* hexagonal TiS [P-6m2], molybdenum on the titanium site, 1-in-18 replacement: GGA-PBEsol substitution energy 2.16 eV
* hexagonal Sc5Ge3 [P63/mcm], tantalum on the germanium site, 1-in-12 replacement: r²SCAN substitution energy 4.17 eV
* tetragonal CuAlI4 [I-4], silicon on the aluminum site, 1-in-5 replacement: GGA-PBEsol substitution energy 2.41 eV
* hexagonal Zr5Ge4 [P63/mcm], molybdenum on the zirconium site (8-fold site), 1-in-20 replacement: PET-MAD-S 1.6 (machine-learned potential) substitution energy 1.47 eV